Calculated properties

[r2SCAN meta-GGA] BaAuSn2 in Cmcm: reflectance (450 nm) = 54 %, reflectance (550 nm) = 50 %, reflectance (633 nm) = 48 %, reflectance (650 nm) = 47 %